Calculated properties

1. SnEu2F6 (No. 139), U: 5, valence: 2: r2SCAN+U, with Eu²⁺ and U = 5 eV uppermost filled 4f level position calculated with r2SCAN + Hubbard U 2.3 eV, position of the lowest unoccupied 4f level (r2SCAN+U) 13.1 eV
2. YbGaAl (P-3m1), U: 5, valence: 2: r2SCAN+U, with Yb²⁺ and U = 5 eV uppermost filled 4f level position calculated with r2SCAN + Hubbard U -0.9 eV